According to r2SCAN+rVV10 shifted to the HSE06 gap, hexagonal BaSb (P-6m2) has a direct absorption at 589 nm of 43 per μm.
At the r2SCAN meta-GGA level, orthorhombic BaAg2SnS4 (I222) shows a rms displacement at 298 K (Sn, a) of 0.099 Å, a rms displacement at 298 K (Sn, b) of 0.109 Å, a rms displacement at 298 K (Sn, c) of 0.108 Å, a rms displacement at 298 K (S, a) of 0.112 Å, a rms displacement at 298 K (S, b) of 0.117 Å and a rms displacement at 298 K (S, c) of 0.127 Å.